First-principles data

* an extra Mo atom in hydrogenated amorphous silicon nitride (SiN:H) with 20% H, charge 0, mean over cells: PBEsol on r2SCAN geometries (remark: not checked against measurements; the glass is a bond-switching model; a lower path may be missing; the glass settles at the lowest site, which raises the barrier; may be too low, as a lower state was found) barrier to migrate 10 Å from its lowest site 3.37 eV